1. baddeleyite (zirconia), Ti atom occupying a Zr lattice site complexed with interstitial O, charge +1, spin 1/2, about C1 symmetry, nucleus: Zr with 8 O at 2.10 to 2.37 Å, 2.2 Å from the atom with the most spin: DD-PBE0 on HSE06 geometries (remark: the isotropic part is numerically unsure by about 3 MHz; the isotropic part lacks core polarization) ⁹¹Zr isotropic hyperfine coupling constant 8.41 MHz